Formula	Symmetry	System	Theory	Result
Cs2H2S	I4/mmm, #139	constrained to the Rb2H2S lattice	HSE06	average nearest-neighbor distance ⟨d_NN⟩ 2.255 Å; ⟨d⟩ from the Cs site to its 18 NNs 3.567 Å
LuAP (LuAlO3)	P21/m, #11	constrained to the ScAlO3 lattice	r²SCAN	average nearest-neighbor distance ⟨d_NN⟩ 1.833 Å; ⟨d⟩ from the Lu site to its 6 NNs 2.177 Å